Calculated properties

At the DFT-PBE level, boron monophosphide (BP) (space group F-43m) (lattice fixed to that of BAs) shows an average electronic part of the relative permittivity of 9.421, an orientationally averaged refractive index in the long-wavelength limit of 3.069 and a refractive index difference n<sub>e</sub> − n<sub>o</sub> of 0.000. Measurements on unstrained BP (F-43m) find an electronic permittivity of 7.8 (300 K) and a refractive index of 3.251 (at 500 nm, 298 K).

At the DFT-PBE level, GaTi<sub>2</sub>P<sub>3</sub> (space group P-6m2) (remark: doubtful: it includes the strain energy of another functional's geometry) shows an enthalpy of formation of -0.63 eV/atom.

At the DFT-PBE level, HfTi7Si8 (space group Pmmm) (-0.8% uniaxial strain along [010]) shows a DOS within ~0.4 eV of E<sub>F</sub> of 0.585 states/eV per atom.

At the MACE-MPA-0 (machine-learned potential) level, B2 MnNi (lattice fixed to that of NiGa) shows a modulus of rigidity (Hill average) of 69.70 GPa, an E<sub>VRH</sub> of 183.8 GPa, a second-order elastic constant C<sub>11</sub> of 204.6 GPa, a second-order elastic constant C<sub>12</sub> of 150.8 GPa, a second-order elastic constant C<sub>44</sub> of 129.0 GPa and a Poisson's ratio from the Hill-averaged bulk and shear moduli of 0.319.